Computed values

Within transition-state theory on r2SCAN+rVV10 (no better than guessing on published processes), the initial uptake of bis(tert-butylimido)bis(dimethylamido)molybdenum after the inhibitor 3-hexyne (100 Pa; a layer with a one-molecule gap in each cell wherever it stays) on bare TiN(100) against amorphous Al2O3 terminated by 7.2 OH per nm² (partial pressure of the precursor: 10 Pa) (remark: this method missed its lab check on sticking probabilities; first steps on ideal surfaces, not a film's selectivity; one patch of a glass that a learned potential made; the limits are for a further step that takes 1 s or no time; the slab has a lower form; this approach missed its lab check on selectivity; uptake on TiN(100) is rough) is found to have a lower limit of log10 of the uptake rate on TiN(100) over that on Al2O3 (150 °C) of -18.6, a lower limit of log10 of the uptake rate on TiN(100) over that on Al2O3 (250 °C) of -19.4, a lower limit of log10 of the uptake rate on TiN(100) over that on Al2O3 (350 °C) of -19.4, a upper limit of log10 of the uptake rate on TiN(100) over that on Al2O3 (150 °C) of -16.3, a upper limit of log10 of the uptake rate on TiN(100) over that on Al2O3 (250 °C) of -15.4 and a upper limit of log10 of the uptake rate on TiN(100) over that on Al2O3 (350 °C) of -14.1.